Calculated properties

With PBE+U, we obtain for rhombohedral HgNiC₂O₆ (R-3, No. 148) a volume per atom of 11.0 Å3/atom.

Calculations on 3C-AlN (+0.75% [111] uniaxial strain) with GGA-PBE yield an a-axis length of 4.411 Å, a D_calc of 3.173 g/cm3, a mean nearest-neighbor separation of 1.908 Å, a smallest first-neighbour distance of aluminum of 1.908 Å, a largest Al–ligand distance in the first coordination shell of 1.915 Å and a mean ε_trans of -0.105 %. As measured, unstrained AlN (P63mc) has a density of 3.3 g/cm³ (ceramic, 99% purity). As measured, unstrained AlN (zincblende, F-43m) has a = 4.38 Å (298 K).

Calculations on trigonal Al₃As₂Sb (P3m1, No. 156) with GGA-PBE yield a theoretical band gap of 0.72 eV.

Calculations on monoclinic BiSbSe₃ (Cm, No. 8) with PBE+D3(BJ) yield a volume per atom of 26.7 Å3/atom.

With PET-MAD-S 1.6 (machine-learned potential), we obtain for cubic perovskite NaMoO₃ a volume per atom of 11.5 Å3/atom.

Calculations on cubic Ag₂O (Pn-3m, No. 224) with MACE-MPA-0+D3(BJ) (machine-learned potential) yield a lowest zone-center optical phonon frequency (negative if imaginary) of 27.16 cm-1.

Calculations on rhombohedral ordered Mg₀.₆Zn₀.₄O (R-3m, No. 166) (under 8 GPa pressure) with PBE+U yield an electron band mass of 0.34 mₑ.

Calculations on tetragonal HfWSe₅ (I4mm, No. 107) with r²SCAN yield a density of states N(E) averaged over approximately E_F ± 0.2 eV of 0.556 states/eV per atom.